Simulation summary

Cs2RbCd2Cl7 (I4/mmm)
functional: DFT-HSE06
theoretical band gap: 3.88 eV